First-principles data

Formula & Space group & Method & Result \\
\hline
cubic Cr$_{4}$SiS$_{8}$ & F$\bar{4}$3m, cubic & r²SCAN & atomic volume 18.4 A^3/atom \\
Ta3Ni3SiB2 & P-62m & r²SCAN & volumetric mass density 12.12 g/cm3; formation energy ΔE$_{cp}$ relative to the most competing phases 102 meV/atom; atomization energy per atom 6.70 eV per atom; density of states at the Fermi level 0.31 per eV per atom \\
tetragonal ScFe$_{12}$ & I4/mmm, tetragonal & r²SCAN & calculated bandgap energy 0.00 eV \\
rhombohedral NiO (nickel(II) oxide) & R$\bar{3}$m, rhombohedral & r²SCAN+U & net magnetization 0.00 Bohr magnetons per atom \\